Computed values

When a Zn atom (neighbours O at 1.92, 1.96, 2.11 and 2.20 Å; nearest metal Ga at 2.78 Å; 2.53 Å from the defect) at interstitial H (charge +1; as a hydroxyl; nearest metals Zn at 2.4 Å, Zn at 2.5 Å, Zn at 2.5 Å, In at 2.7 Å and Ga at 2.9 Å) in glassy InGaZnO4 is calculated with LAK on r²SCAN geometries (remark: such values missed their lab check; a learned potential made the glass), the ⁶⁷Zn NQCC (C_Q) is 30.5 MHz and the EFG asymmetry parameter η is 0.76.